Calculated properties

* bare molybdenum (110) substrate, band of the C-O stretch of O bonded to C and two Mo (the 3rd highest in wavenumber of 3 such; one mode per cell) at the reacting site after the step Ru(dmbd)(CO)3 → Ru(dmbd)(CO)2* + CO* (dmbd = 2,3-dimethylbutadiene), simulation cell of 1.1 nm²: r2SCAN+rVV10 (remark: the product may have lower forms) mean bond length ⟨r⟩ of the stretching bonds 1.338 angstrom, longitudinal Cartesian force constant between the bonded atoms 26.6 eV/Å²
* polar Pca2_1 Hf0.5Zr0.5O2(001) slab between the Ta faces of two TaN(111) electrodes shorted together, 8 cation planes thick, ordered alloy, rock-salt TaN strained to fit the film, abrupt single-domain model, polarization counted from cubic fluorite, with 1 O added for each outermost cation at its top interface, polarized toward the top interface, at the interface that the polarization points toward: r2SCAN+rVV10 (remark: not checked against measurements; an electrode reconstructed; the film reconstructed here) d_int (last cation plane of the film to first plane of the electrode) 2.84 angstrom, intralayer buckling of the electrode's 1st layer 0.35 angstrom, net Bader charge on the half of the electrode adjacent to the interface 8.72 e/nm², average atoms-in-molecules (AIM) charge q(O) of the film's outermost oxygen -1.30 e, maximum O–cation rumpling at the film's termination (positive for O outward) 1.79 angstrom
* In(OH)2(H2O)-PH2 (InP cluster model), second intermediate of In-P bond oxidation by H2O2 in aqueous solution, 1 further explicit water, etchant at 1 mol/L, multistep oxidation; at this point: with the bond whole and a new group other than water on the metal after the oxidant has split: B3LYP-D4/C-PCM distance between the central In and the leaving P 2.544 angstrom
* indium zinc oxide (amorphous, 5 In per 1 Zn), O atom (bonded to 3 In; 3.74 Å from the defect) at interstitial H (charge +1; as a hydroxyl; nearest metals Zn at 2.4 Å, In at 2.7 Å, In at 2.8 Å, In at 3.0 Å and In at 3.5 Å): r2SCAN (remark: such values missed their lab check; a learned potential made the glass) NQCC C_Q for ¹⁷O 5.45 MHz, quadrupole asymmetry parameter η 0.20
* regular interfacial Si-N bond at polar 4H-SiC faces covered by nitrided SiO2, 1.2 Å into the 4H-SiC from interface 2, the C face, (000-1), of 4H-SiC against nitrided SiO2, total charge 0, reaction: among the atoms of Si-N + H2O, a step that breaks O-H and forms N-H and Si-O: HISS (remark: one path at one site in one model; not checked against measurements) total-energy change from initial to final state 0.08 eV
* ε-TaN(10-11), N-terminated, with one top-plane N replaced by Br, Br shifts off the site during geometry optimization: rev-vdW-DF2 Br height above the topmost atoms of the clean surface 1.51 angstrom, Br off-centering distance 1.78 angstrom, Br–Ta NN distance 2.62 angstrom, net Bader charge of Br -0.59 e, maximum displacement of the host atoms 0.18 angstrom
* O vacancy in the interfacial region of orthorhombic HfO2(100) on amorphous Al2O3, layer: amorphous Al2O3, distance from interface 2: 5.1 Å, bonded atoms: 3 Al: HSE06 (remark: one site in one model; this method missed its lab check) isotropic 27Al hyperfine parameter at the most spin-polarized atom in charge state +1 726.4 MHz
* amorphous phase of In-Ga-Zn-O with 2:3:1 cation stoichiometry, In atom (bonded to 6 O; 3.82 Å from the defect) at an O vacancy holding two H (charge +2; as one H on metal and a hydroxyl; the missing O was bonded to 1 In, 2 Ga and 1 Zn; nearest metals Ga at 1.8 Å, Ga at 2.3 Å, In at 2.4 Å, Zn at 2.8 Å and Ga at 3.4 Å): HSE06 on r2SCAN geometries (remark: such values missed their lab check, which had only other elements; a learned potential made the glass) ¹¹⁵In C_Q 225 MHz
* amorphous SiO2 with an OH coverage of 4.1 nm⁻², etch step (*O)2SiF2 + HCl(g) + H2O(g) → (*O)SiClF2 + *OH + H2O(g) (HCl breaking the Si-O back bond, with H2O as the proton's relay; once the site has reacted with 1 HF), one Si at the site coordinated before the step to F at 1.57 and 1.58 Å and O at 1.59 and 1.61 Å, 1.45 nm² simulation cell: rev-vdW-DF2//r2SCAN+rVV10 (remark: not checked against measurements; a proton is already shared or passed in the adsorbed state; one patch of a glass that a learned potential made; one site of one small amorphous model; the surface is metastable, as it has a lower form) coadsorption energy of the two molecules before reaction (negative = bound) -1.17 eV
* Si (silicon), interstitial Cu atom, charge 0, spin 1/2, about Td symmetry, nucleus: Si with 4 Si at 2.36 to 2.39 Å and 1 Cu at 2.71 Å, 2.71 Å from the atom with the most spin, mean of 6 alike: PBEsol on HSE06 geometries (remark: probably depends on the cell's size) local spin population from Voronoi analysis 0.011 electrons
* amorphous phase of In-Ga-Zn-O with 3:2:1 cation stoichiometry, O atom (neighbours Ga at 1.83 Å (which has 3 O), Ga at 1.88 Å (4 O), Zn at 2.01 Å (4 O); 1.74 Å from the defect) at an O vacancy (charge 0; the missing O was bonded to 1 In, 1 Ga and 1 Zn; nearest metals Zn at 2.1 Å, In at 2.3 Å, Ga at 2.5 Å, Ga at 2.6 Å and Zn at 3.2 Å): LAK ΔSCF on r2SCAN geometries (remark: not checked against measurements; a learned potential made the glass) ΔBE(O 1s) relative to the O mean in the defect-free film 0.00 eV
* anatase TiO2:Ta,Li (3 Ta and 1 Li at Ti sites, 16-formula-unit cell), most stable arrangement identified, unstressed, Pmm2 (No. 25), ideal anatase frame with a ≤ b: r2SCAN+rVV10 (remark: not checked against measurements; includes local shifts around the defects) polar displacement parallel to a averaged over titanium sites 0.000 angstrom, site-averaged Ti polar displacement δb 0.000 angstrom, mean polar off-centring of titanium along the c axis 0.038 angstrom, ionic polarisation using formal charges 2.4 μC/cm2